According to r²SCAN, the (001) surface of Mg5Pt11Ge2 [P4/mmm] has a specific surface energy of 1.32 J/m2.

At the r²SCAN level, rhombohedral SrY$_{2}$Rh$_{9}$ (0001) [R$\bar{3}$m, No. 166] shows a specific surface energy of 1.75 J/m2.